Computed values

| crystal | symmetry | system | functional | remark | result |
|---|---|---|---|---|---|
| rock-salt LuBi | Fm-3m, No. 225 | r2SCAN-optimized geometry | HSE06 + Boltzmann transport with a constant mean free path | not checked against measurements; without dispersion, so weakly bound layers or chains may lie too far apart | Δρ⊥/ρ0 (orbital, averaged over three axes, Bλ = 100 T·nm) 1.7 %; Δρ⊥/ρ0 (orbital, averaged over three axes, Bλ = 1000 T·nm) 98 %; longitudinal orbital magnetoresistance Δρ/ρ at Bℓ = 100 T nm, averaged over three axes 0.095 %; longitudinal orbital magnetoresistance Δρ/ρ at Bℓ = 1000 T nm, averaged over three axes 1.8 % |
| amorphous WO3 with 4.1 OH per nm² (a model of tungsten's native oxide) versus amorphous Si3N4 with 4.3 NH2 and 4.3 NH per nm² | - | initial uptake of tris(acetylacetonato)ruthenium with no inhibitor, 10 Pa precursor partial pressure | transition-state theory on optB88-vdW//r2SCAN+rVV10 (no better than guessing on published processes) | r2SCAN+rVV10 missed its lab check on sticking probabilities; first steps on ideal surfaces, not a film's selectivity; one patch of a glass that a learned potential made; the slab has a lower form; this approach missed its lab check on selectivity; uptake on oxidised W may be too high | log10 of the uptake rate on oxidised W over that on Si3N4 at 150 °C 10.5; log10 of the uptake rate on oxidised W over that on Si3N4 at 250 °C 9.8; log10 of the uptake rate on oxidised W over that on Si3N4 at 350 °C 8.7 |